First-principles data

crystal	symmetry	method	result
ordered LaNi₂Sn₁.₅Ge₀.₅	P4̄m2	DFT-r2SCAN	interband ε2 (0.5 eV) 64; interband ε2 (0.75 eV) 32; interband ε2 (1 eV) 23; interband ε2 (1.25 eV) 17; interband ε2 (1.5 eV) 16; interband ε2 (2 eV) 13
LaAg2Ga2	I4/mmm	DFT-r2SCAN	interband ε2 (3 eV) 6.6; interband ε2 (5 eV) 10
Mg8Pd2Pt	C2/m	DFT-r2SCAN	interband ε2 (3 eV) 5.8; interband ε2 (5 eV) 2.7
Ba₂Pd₂As	C2/m	r2SCAN+rVV10	interband ε2 (0.5 eV) 27; interband ε2 (0.75 eV) 16; interband ε2 (1 eV) 16; interband ε2 (1.25 eV) 12; interband ε2 (1.5 eV) 11; interband ε2 (2 eV) 9.8